HfTiGe2Si2 (F222, no. 22), 1 + 1 superlattice | PET-OMat-S (machine-learned potential) | K_0: 121 GPa
TiNiCo2Si2 (Pmc21, no. 26), 1 + 1 superlattice | PET-OMat-S (machine-learned potential) | K_0: 183 GPa
Pt2NiPdGe2Si2 (Pm), 1 + 1 superlattice | MACE-MPA-0 (machine-learned potential) | K_0: 152 GPa
HfZnCd (Pma2), 2 + 2 superlattice | PET-OMat-S (machine-learned potential) | K_0: 99 GPa
fluorite-type strontium chloride (Fm-3m, no. 225) | PBE | K_0: 35 GPa [experiment: bulk modulus 33.5 GPa (fluorite, single crystal, 300 K, adiabatic, Hill average from single-crystal elastic constants, ultrasonic pulse)]
HfZrTi2Si4 (Pm), 1 + 1 superlattice | PET-OMat-S (machine-learned potential) | K_0: 145 GPa
anatase TiO2 (I41/amd) | PBEsol | K_0: 192 GPa [experiment: bulk modulus 179 GPa (anatase, K' refined as 4.5, high-pressure X-ray diffraction)]
Ga4AsPSb2 (P-4m2, no. 115), 1 + 1 superlattice | PBE | K_0: 54 GPa
GaSb (gallium antimonide) | LDA | K_0: 57 GPa [experiment: bulk modulus 58 GPa (zincblende, low-temperature limit)]
SnGeSi2O8 (Pm, no. 6), 1 + 1 superlattice | MACE-MPA-0+D3(BJ) (machine-learned potential) | K_0: 240 GPa
Tl2Al2SSe3 (P3m1) | PET-OMAD-S+D3(BJ) (machine-learned potential) | K_0: 41 GPa
YTaGe2 (Pmc21, no. 26) | MACE-MPA-0 (machine-learned potential) | K_0: 131 GPa